Calculated properties

Crystal, Case, Method, Remark, Solution energy (taking up rock-salt YN and giving off wurtzite AlN) [eV per Y]
"freestanding (0001)-oriented film of wurtzite AlN (P63mc, 7 cation layers thick)", "2×2 cell, with 3 × (OH⁻ added on the positive face and H⁺ added on the negative face), doped with 1 Y for Al per 33 Å² cell, dopants in the outermost cation layer at the polarization's positive face", LDA on r²SCAN+rVV10 geometries, not checked against measurements; includes a lasting rearrangement of the host, -0.947